DFT results

We ran PBEsol on Ni₂MoSi₃ (space group R3m) and found that its volume is 13.5 Å³ per atom.
We ran PET-OMat-S (machine-learned potential) on AlGa₃NAs₃ (space group Pmm2) and found that its volume is 19.8 Å³ per atom.
When TaLaN₂O (space group Fmmm) is calculated with MACE-MPA-0 (machine-learned potential), the volume is 13.3 Å³ per atom.
When AlIn₂Sr₂ (space group C2/m) is calculated with MACE-MPA-0 (machine-learned potential), the volume is 31.1 Å³ per atom.